{"formula": "B4 Cr1 Pr1(010) surface", "sg": "Pbam, #55", "case": "2 B termination above Pr", "xc": "r2SCAN meta-GGA", "work function φ [eV]": 3.5}